[DFT (r2SCAN)] PtCeH5 (Imm2): conduction-band effective mass = 0.77 m0